| formula | space group | case | functional | result |
|---|---|---|---|---|
| wurtzite GaN | P63mc | Ru on Ga's site, charge +2, spin 1/2, about Cs symmetry, nucleus: Ga with 4 N at 1.92 to 2.03 Å, 3.2 Å from the atom with the most spin, mean of 2 alike | r²SCAN on HSE06 geometries | ⁶⁹Ga quadrupolar coupling constant CQ 26.7 MHz; atomic spin population (Voronoi partitioning) 0.003 electrons |
| β-Ga2O3 | C2/m | N on O's site next to interstitial Li, charge +1, spin 1/2, on the O site with 3 Ga at a mean 1.87 Å, about C1 symmetry, nucleus: Ga with 4 O at 1.82 to 1.88 Å, 3.41 Å from the atom with the most spin | HSE06 | ⁶⁹Ga quadrupolar coupling constant CQ 17.8 MHz; electric field gradient asymmetry parameter 0.70; atomic spin population (Voronoi partitioning) -0.001 electrons; site-projected net spin of p character (PAW sphere) -0.001 electrons |